Computed values

bare TiO2 rutile (110) surface, surface Ti atom (bonded to 5 O, and to O of the adsorbate; 1.2 Å below the adsorbate-free surface's top heavy atom; one of 2 alike) beside reacted acetylacetone (enol) (split into C5H7O2 (on Ti) and H (on O)), coverage 0.87 × 10¹⁴ cm⁻² / r2SCAN ΔSCF on r2SCAN+rVV10 geometries (remark: other products may be lower; less sure for a transition metal in a compound) / Ti 2p3/2 BE shift from the substrate line (initial-state part only): 0.25 eV